Relaxed structures from a DFT study of interstitial O near the interface of SiO2 on Si0.5Ge0.5(001) strained to Si

They can include metastable forms and reference structures, such as a clean host or a free molecule. Learned potentials proposed many of the starting structures, and made any amorphous part.

A periodic cell (Ge44H6O70Si89, charge -2), relaxed in HSE06:
209
Lattice="10.8886 0 0 0 10.8886 0 0.5626 0.159 30.5215" pbc="T T T"
O 2.959 8.097 0.059
Si 2.13 6.663 0.206
O 8.388 2.657 0.308
Si 4.08 4.517 0.322
Si 3.945 9.272 0.631
Si 1.373 1.203 0.748
Si 7.235 1.582 0.823
Si 7.552 7.346 0.817
Si 9.208 9.091 0.83
Si 9.435 3.798 0.859
Ge 0.291 8.069 1.814
Ge 5.577 2.938 1.896
Ge 5.643 8.213 1.968
Si 2.812 5.422 2.098
Si 8.313 5.481 2.062
Si 2.806 10.795 2.057
Si 8.269 10.825 2.123
Ge 0.133 2.638 2.167
Ge 4.257 1.402 3.303
Si 6.975 4.089 3.438
Ge 4.242 6.802 3.411
Ge 9.764 6.829 3.398
Si 1.436 9.463 3.416
Si 1.524 4.048 3.485
Si 6.897 9.546 3.507
Ge 9.627 1.269 3.556
Si 2.911 2.711 4.804
Si 8.319 2.771 4.847
Si 2.87 8.201 4.785
Si 8.327 8.17 4.793
Ge 0.14 5.398 4.876
Ge 5.595 5.405 4.855
Ge 0.157 10.791 4.915
Ge 5.518 10.898 4.86
Ge 1.55 1.357 6.236
Ge 6.971 1.38 6.234
Si 4.196 4.07 6.239
Ge 1.576 6.797 6.224
Ge 6.997 6.81 6.238
Si 4.156 9.524 6.241
Si 9.647 4.063 6.277
Si 9.612 9.484 6.268
Si 8.304 5.401 7.647
Ge 0.154 8.165 7.636
Ge 5.582 8.206 7.63
Si 8.289 10.856 7.642
Ge 0.164 2.738 7.663
Ge 5.598 2.765 7.65
Si 2.874 5.404 7.65
Si 2.84 10.848 7.652
Ge 4.188 1.362 9.019
Ge 9.658 6.768 9.039
Ge 9.634 1.345 9.062
Si 1.549 4.071 9.059
Si 6.984 4.085 9.069
Ge 4.208 6.804 9.059
Si 1.511 9.515 9.055
Si 6.952 9.54 9.054
Si 2.892 2.744 10.45
Si 8.303 8.169 10.396
Ge 5.555 10.887 10.447
Si 8.308 2.748 10.474
Ge 5.603 5.413 10.473
Ge 11.04 5.38 10.457
Si 2.857 8.201 10.454
Ge 11.023 10.837 10.474
Ge 1.565 1.351 11.849
Si 9.595 9.48 11.817
Ge 6.917 1.398 11.877
Si 4.221 4.072 11.869
Si 9.663 4.066 11.88
Ge 1.544 6.775 11.851
Ge 7.01 6.811 11.865
Si 4.167 9.572 11.852
Ge 10.958 8.118 13.207
Ge 5.585 8.245 13.191
Si 8.223 10.799 13.175
Ge 11.073 2.727 13.254
Si 2.915 5.409 13.256
Si 8.342 5.412 13.282
Si 2.865 10.884 13.32
Ge 5.56 2.793 13.37
Ge 9.611 1.248 14.496
Si 1.593 4.072 14.645
Ge 4.269 6.852 14.62
Si 1.459 9.444 14.555
Si 7.02 4.147 14.735
Si 6.911 9.536 14.665
Ge 4.17 1.393 14.82
Ge 9.639 6.779 14.754
Si 10.935 10.719 15.856
Si 8.375 2.657 15.951
Si 2.802 8.165 15.963
Ge 11.132 5.385 16.076
Ge 5.821 5.713 16.112
Si 8.254 8.231 16.073
Si 3.018 2.994 16.208
Ge 5.618 10.884 16.171
O 1.078 0.863 16.599
Si 10.081 3.607 17.223
Si 4.232 4.599 17.341
Si 9.431 9.747 17.347
Si 7.321 1.164 17.405
Si 1.833 6.573 17.382
Si 3.981 9.595 17.352
Si 0.804 2.007 17.708
O 2.295 2.654 17.698
Ge 6.943 7.179 17.774
O 3.071 5.63 17.9
O 8.417 10.928 17.899
H 3.073 10.544 18.053
O 5.025 3.967 18.618
H 9.658 3.999 18.579
O 6.82 2.012 18.708
O 1.112 7.199 18.702
O 9.999 8.949 18.667
Si 5.335 8.549 18.886
O 11.219 1.245 19.052
Si 6.332 3.404 19.367
O 7.556 4.476 19.407
Si 10.646 7.672 19.43
O 9.605 6.418 19.474
Si 8.023 6.026 19.648
O 5.933 9.845 19.72
O 4.755 7.535 20.045
Si 10.947 1.262 20.637
O 5.862 3.11 20.867
O 11.068 8.162 20.91
O 9.361 1.202 21.008
O 0.7 2.623 21.184
O 7.756 6.312 21.234
Si 5.659 10.408 21.216
O 0.731 10.797 21.233
O 4.674 0.793 21.282
O 3.283 2.974 21.522
Si 4.741 2.347 21.736
Si 4.58 7.677 21.652
O 7.071 10.883 21.805
O 1.621 4.981 21.91
Si 10.968 9.457 21.873
O 3.058 7.284 22.011
Si 8.616 0.26 22.111
Si 1.813 3.365 22.08
O 4.954 9.207 22.051
O 9.389 9.729 22.12
O 5.548 6.684 22.464
Si 7.042 6.119 22.683
Si 2.342 6.094 22.842
O 7.004 4.565 23.151
O 5.253 2.52 23.256
O 0.833 9.186 23.26
O 8.728 0.957 23.545
O 1.552 2.842 23.576
O 3.483 5.278 23.634
O 7.748 6.995 23.838
O 1.323 6.716 23.916
Si 6.226 3.5 24.11
H 1.966 3.262 24.337
Si 0.688 8.103 24.453
O 10.029 7.847 24.732
O 7.232 2.561 24.945
Si 8.107 1.199 25.013
O 5.333 4.343 25.149
Si 3.925 5.12 25.176
Si 8.617 7.25 25.187
O 7.203 10.802 25.433
O 2.732 4.217 25.797
O 4.078 6.57 25.84
O 1.411 8.64 25.765
O 8.823 5.82 25.918
O 9.361 1.42 25.992
O 7.956 8.366 26.161
O 5.445 8.842 26.213
Si 6.888 9.56 26.448
H 2.855 10.599 26.415
O 0.833 2.59 26.627
Si 4.586 7.655 26.94
Si 2.166 9.428 26.969
Si 10.215 2.201 27.12
Si 2.065 3.525 27.111
O 9.45 3.61 27.39
Si 9.055 5.189 27.403
O 3.274 8.379 27.556
O 3.214 2.625 27.776
O 5.388 4.168 27.875
O 6.924 10.188 27.937
O 5.521 6.853 27.982
O 1.564 4.688 28.073
O 10.244 6.049 28.09
O 1.081 9.922 28.054
O 7.686 5.379 28.195
O 10.363 1.153 28.344
O 5.438 1.477 28.28
Si 4.639 2.867 28.511
Si 6.125 5.455 28.573
Si 6.198 0.257 29.043
Si 0.579 5.534 29.032
Si 11.035 10.752 29.098
O 1.348 6.756 29.731
O 9.941 9.761 29.752
O 3.61 5.678 29.917
H 7.829 7.271 29.905
O 5.136 10.242 29.861
O 7.295 0.922 30.002
O 4.437 3.214 30.063
O 10.831 4.515 30.097
O 6.046 5.311 30.179
O 1.016 0.379 30.338
H 2.609 2.251 30.328

A periodic cell (Ge44H6O70Si89, charge +1, net moment 1 μB), relaxed in HSE06:
209
Lattice="10.8886 0 0 0 10.8886 0 0.5626 0.159 30.5215" pbc="T T T"
O 2.766 8.222 0.036
O 8.348 2.591 0.256
Si 3.764 9.493 0.342
Si 1.674 7.107 0.55
Si 4.409 4.166 0.593
Si 1.318 1.248 0.704
Si 7.213 1.491 0.741
Si 9.173 9.084 0.738
Si 9.446 3.686 0.82
Si 7.659 7.23 0.79
O 5.201 9.024 0.856
Si 2.806 5.41 1.835
Ge 5.71 2.802 2.04
Si 8.399 5.398 2.03
Ge 0.156 8.226 1.984
Si 2.786 10.869 1.976
Si 8.26 10.781 2.102
Ge 0.113 2.602 2.182
Ge 5.898 8.012 2.153
Ge 4.223 1.362 3.326
Ge 4.194 6.726 3.319
Si 1.554 4.074 3.367
Ge 9.758 6.763 3.445
Si 1.513 9.542 3.426
Ge 9.612 1.231 3.539
Si 7.029 4.129 3.474
Si 6.99 9.533 3.594
Si 2.906 2.748 4.775
Ge 5.572 5.415 4.845
Si 2.898 8.173 4.754
Si 8.33 2.736 4.862
Ge 0.217 5.371 4.866
Si 8.39 8.157 4.869
Ge 0.158 10.792 4.926
Ge 5.545 10.892 4.87
Ge 1.561 1.373 6.211
Si 9.683 4.048 6.248
Si 4.212 4.059 6.234
Ge 1.604 6.799 6.221
Ge 6.993 6.8 6.237
Si 4.179 9.503 6.22
Ge 6.977 1.373 6.256
Si 9.671 9.471 6.313
Si 8.325 5.384 7.631
Ge 5.595 8.202 7.645
Si 2.857 10.844 7.631
Ge 0.175 2.728 7.673
Ge 5.602 2.759 7.672
Si 2.901 5.404 7.658
Ge 0.199 8.148 7.677
Si 8.312 10.848 7.662
Ge 4.194 1.348 9.018
Ge 9.668 6.753 9.035
Ge 9.651 1.341 9.072
Si 1.565 4.069 9.053
Si 7.005 4.081 9.065
Ge 4.226 6.799 9.068
Si 1.546 9.52 9.061
Si 6.967 9.536 9.059
Si 8.316 8.157 10.406
Si 2.902 2.737 10.459
Si 8.32 2.745 10.49
Ge 5.629 5.41 10.486
Ge 11.055 5.374 10.468
Si 2.879 8.2 10.477
Ge 11.046 10.834 10.489
Ge 5.569 10.884 10.46
Si 9.611 9.473 11.818
Ge 1.578 1.349 11.861
Ge 6.924 1.398 11.886
Si 4.237 4.066 11.867
Si 9.677 4.062 11.888
Ge 1.555 6.774 11.858
Ge 7.024 6.81 11.88
Si 4.186 9.569 11.867
Ge 10.968 8.114 13.225
Ge 5.598 8.24 13.216
Si 8.233 10.792 13.18
Ge 11.082 2.721 13.274
Si 2.93 5.406 13.266
Si 8.358 5.41 13.3
Si 2.881 10.884 13.338
Ge 5.569 2.792 13.387
Ge 9.613 1.244 14.501
Ge 4.277 6.847 14.635
Si 1.472 9.443 14.564
Si 1.605 4.071 14.652
Si 7.028 4.151 14.748
Si 6.926 9.537 14.678
Ge 4.18 1.394 14.834
Ge 9.647 6.779 14.772
Si 10.943 10.721 15.866
Si 8.384 2.656 15.959
Si 2.811 8.165 15.976
Ge 11.144 5.383 16.087
Ge 5.831 5.717 16.132
Si 8.261 8.231 16.093
Si 3.024 2.994 16.228
Ge 5.629 10.884 16.185
O 1.077 0.891 16.575
Si 10.084 3.612 17.234
Si 7.33 1.17 17.422
Si 4.242 4.599 17.361
Si 1.839 6.576 17.401
Si 3.985 9.604 17.36
Si 9.443 9.749 17.366
Si 0.804 2.006 17.72
O 2.296 2.654 17.705
Ge 6.948 7.184 17.798
O 3.079 5.633 17.902
O 8.424 10.93 17.898
H 3.064 10.564 18.026
O 5.038 3.97 18.627
H 9.64 4.021 18.576
O 6.831 2.023 18.712
O 1.111 7.198 18.71
O 10.008 8.947 18.672
Si 5.333 8.564 18.906
O 11.207 1.222 19.041
Si 6.339 3.407 19.391
O 7.56 4.482 19.43
Si 10.647 7.67 19.448
O 9.604 6.419 19.481
Si 8.028 6.028 19.678
O 5.928 9.861 19.729
O 4.74 7.546 20.046
Si 10.929 1.264 20.632
O 5.857 3.104 20.881
O 11.061 8.166 20.924
O 9.341 1.213 20.996
O 0.684 2.636 21.15
Si 5.639 10.426 21.228
O 0.708 10.805 21.242
O 4.643 0.801 21.28
O 7.752 6.337 21.254
O 3.266 2.997 21.503
Si 4.714 2.354 21.734
Si 4.559 7.691 21.657
O 7.043 10.918 21.823
O 1.599 4.992 21.904
Si 10.935 9.467 21.875
O 3.036 7.297 22.013
Si 8.596 0.276 22.102
Si 1.79 3.374 22.056
O 4.939 9.218 22.055
O 9.353 9.736 22.102
O 5.524 6.695 22.467
Si 7.015 6.13 22.691
Si 2.317 6.104 22.833
O 6.975 4.573 23.143
O 5.208 2.536 23.263
O 0.768 9.193 23.28
O 8.735 0.968 23.544
O 1.526 2.839 23.551
O 3.458 5.29 23.637
O 1.303 6.72 23.92
O 7.7 6.983 23.882
Si 6.195 3.512 24.096
H 1.965 3.249 24.3
Si 0.64 8.092 24.448
O 9.996 7.795 24.77
O 7.209 2.581 24.933
Si 8.085 1.226 24.989
O 5.319 4.356 25.161
Si 3.909 5.128 25.167
Si 8.566 7.256 25.218
O 7.178 10.829 25.416
O 2.726 4.214 25.808
O 1.347 8.643 25.771
O 4.046 6.567 25.868
O 9.312 1.456 26.014
O 8.726 5.855 26.031
O 5.406 8.858 26.148
O 7.921 8.396 26.183
H 2.797 10.646 26.32
Si 6.84 9.586 26.401
O 0.749 2.686 26.673
Si 4.531 7.711 26.9
Si 2.13 9.478 26.904
Si 10.138 2.249 27.138
Si 2.02 3.577 27.108
O 9.344 3.63 27.48
Si 8.949 5.206 27.492
O 3.236 8.448 27.526
O 3.12 2.656 27.85
O 5.19 4.326 27.892
O 6.806 10.211 27.907
O 5.425 6.963 28.04
O 1.08 9.989 28.03
O 5.513 1.663 28.109
O 1.597 4.79 28.076
O 10.15 6.034 28.231
O 7.573 5.38 28.317
O 10.316 1.198 28.369
Si 4.586 2.933 28.46
Si 5.999 5.554 28.586
Si 6.034 0.341 28.898
Si 0.551 5.51 29.059
Si 11.02 10.792 29.053
O 4.705 10.522 29.528
O 9.941 9.756 29.701
O 1.357 6.691 29.814
H 7.727 7.207 29.936
O 7.084 0.88 30.011
O 4.478 3.164 30.066
O 10.893 4.415 30.106
O 5.753 5.444 30.197
O 0.968 0.376 30.35
H 2.518 2.324 30.285

A periodic cell (Ge44H6O69Si89), relaxed in r2SCAN:
208
Lattice="10.8886 0 0 0 10.8886 0 0.5626 0.159 30.5215" pbc="T T T"
Si 3.345 5.162 0.15
Si 1.783 7.032 0.153
O 8.405 2.72 0.313
Si 3.983 9.289 0.631
Si 1.54 1.093 0.734
Si 7.218 1.657 0.736
Si 9.254 9.106 0.75
Si 9.531 3.821 0.834
Si 7.63 7.298 0.786
Ge 0.31 8.023 1.894
Ge 5.703 8.137 1.915
Ge 0.296 2.613 2.054
Si 8.379 5.431 2.075
Si 2.867 10.685 2.144
Si 8.293 10.845 2.102
Ge 5.539 2.864 2.169
Si 3.694 4.638 2.325
Ge 4.453 6.63 3.41
Ge 9.869 6.671 3.44
Ge 4.316 1.199 3.47
Ge 9.791 1.218 3.47
Si 1.764 3.865 3.466
Si 7.109 4.041 3.534
Si 1.592 9.3 3.48
Si 6.998 9.449 3.475
Si 8.478 2.649 4.849
Ge 0.362 5.266 4.842
Si 3.012 7.987 4.805
Si 8.453 8.089 4.795
Si 2.991 2.537 4.933
Ge 0.243 10.679 4.885
Ge 5.675 10.735 4.933
Ge 5.772 5.347 4.983
Ge 1.627 1.183 6.304
Ge 7.103 1.288 6.259
Si 4.314 3.968 6.284
Si 9.815 3.956 6.26
Ge 1.692 6.674 6.279
Ge 7.171 6.749 6.315
Si 4.28 9.361 6.268
Si 9.718 9.401 6.283
Ge 0.266 2.616 7.7
Ge 5.72 2.664 7.685
Si 2.99 5.293 7.705
Si 8.476 5.301 7.666
Ge 0.261 8.075 7.656
Ge 5.708 8.101 7.695
Si 2.957 10.697 7.686
Si 8.403 10.768 7.68
Ge 4.292 1.255 9.036
Ge 9.733 1.252 9.112
Si 1.649 3.963 9.097
Si 7.111 4.002 9.087
Ge 4.317 6.701 9.108
Ge 9.781 6.679 9.08
Si 1.616 9.405 9.101
Si 7.057 9.463 9.098
Si 8.406 8.08 10.43
Si 2.998 2.641 10.48
Si 8.41 2.667 10.515
Ge 0.263 5.29 10.498
Ge 5.721 5.321 10.509
Si 2.96 8.1 10.504
Ge 0.243 10.75 10.513
Ge 5.652 10.806 10.487
Si 9.69 9.401 11.85
Ge 1.657 1.276 11.893
Ge 7 1.332 11.911
Si 4.318 3.99 11.899
Si 9.757 3.994 11.924
Ge 1.639 6.688 11.901
Ge 7.1 6.741 11.907
Si 4.26 9.495 11.894
Ge 11.044 8.038 13.245
Ge 5.672 8.174 13.238
Si 8.305 10.731 13.196
Ge 0.276 2.659 13.301
Si 3.006 5.327 13.301
Si 8.432 5.35 13.328
Ge 5.653 2.731 13.41
Si 2.954 10.815 13.363
Ge 9.674 1.19 14.519
Si 1.529 9.379 14.586
Si 1.67 4.015 14.705
Ge 4.339 6.791 14.664
Si 6.994 9.486 14.7
Si 7.095 4.1 14.784
Ge 9.716 6.724 14.806
Ge 4.25 1.351 14.853
Si 11.003 10.672 15.876
Si 8.458 2.609 15.988
Si 2.861 8.107 16.005
Ge 0.317 5.339 16.14
Si 8.335 8.191 16.119
Ge 5.884 5.668 16.164
Ge 5.702 10.853 16.194
Si 3.096 2.938 16.27
O 1.147 0.864 16.553
Si 10.149 3.562 17.285
Si 4.027 9.593 17.34
Si 4.293 4.564 17.4
Si 9.508 9.721 17.394
Si 7.391 1.137 17.451
Si 1.885 6.542 17.467
Si 0.869 1.943 17.731
O 2.369 2.581 17.757
Ge 6.983 7.174 17.815
O 8.478 10.891 17.946
O 3.126 5.589 17.964
H 3.107 10.554 18.01
H 9.693 3.953 18.632
O 6.903 2.004 18.748
O 5.089 3.946 18.678
O 10.066 8.931 18.719
O 1.161 7.16 18.795
Si 5.36 8.576 18.892
O 0.37 1.089 19.018
Si 6.404 3.39 19.423
O 7.61 4.481 19.493
O 9.63 6.405 19.545
Si 10.682 7.65 19.504
Si 8.039 6.046 19.706
O 5.941 9.88 19.734
O 4.714 7.576 20.027
Si 10.934 1.232 20.594
O 9.336 1.217 20.933
O 5.921 3.08 20.917
O 0.694 2.634 21.031
O 11.037 8.164 20.999
Si 5.613 10.463 21.218
O 4.601 0.833 21.275
O 7.707 6.417 21.27
O 0.686 10.808 21.314
O 3.275 3.067 21.407
Si 4.492 7.739 21.627
Si 4.699 2.392 21.714
O 1.545 5.036 21.731
O 7.005 10.987 21.827
Si 1.778 3.422 21.926
Si 10.878 9.479 21.933
O 2.949 7.38 21.962
O 4.899 9.257 22.043
Si 8.566 0.344 22.077
O 9.294 9.786 22.132
O 5.425 6.72 22.448
Si 2.217 6.141 22.707
Si 6.934 6.211 22.688
O 6.922 4.651 23.138
O 5.129 2.607 23.264
O 1.497 2.909 23.43
O 0.641 9.197 23.375
O 8.708 1.127 23.482
O 3.362 5.304 23.491
O 1.165 6.683 23.805
O 7.544 7.104 23.898
Si 6.114 3.605 24.084
H 1.92 3.344 24.178
Si 0.517 8.011 24.463
O 9.883 7.695 24.829
Si 8.018 1.331 24.923
O 7.141 2.691 24.932
Si 3.793 5.231 25.035
O 5.213 4.475 25.115
Si 8.39 7.328 25.263
O 7.092 10.923 25.25
O 3.896 6.725 25.639
O 2.595 4.348 25.691
O 1.255 8.461 25.81
O 9.196 1.479 26.018
O 5.314 9.013 25.983
O 8.392 5.912 26.079
H 2.632 10.577 26.072
O 7.824 8.556 26.188
Si 6.722 9.761 26.316
O 0.581 2.811 26.528
Si 4.475 7.813 26.692
Si 2.043 9.455 26.811
Si 1.86 3.689 26.969
Si 10.034 2.308 27.114
O 9.194 3.663 27.476
Si 8.748 5.231 27.507
O 3.235 8.529 27.454
O 2.946 2.726 27.678
O 5.468 6.993 27.674
O 6.597 10.538 27.755
O 5.111 4.322 27.863
O 1.438 4.908 27.931
O 1.035 10.045 27.926
O 9.969 6.103 28.138
O 10.328 1.276 28.345
O 7.433 5.357 28.44
Si 5.848 5.642 28.478
Si 4.234 3.14 28.564
O 5.107 1.782 28.702
Si 11.316 5.679 28.923
Si 6.03 0.479 29.039
Si 11.058 10.863 29.017
O 1.208 6.99 29.481
O 10.007 9.831 29.717
O 7.279 1.071 29.89
O 3.632 3.899 29.88
H 7.917 7.158 29.887
O 5.176 10.319 29.921
O 5.325 5.867 30
O 10.895 4.648 30.096
O 1.127 0.446 30.222
H 3.137 1.883 30.439
O 3.434 8.421 30.483
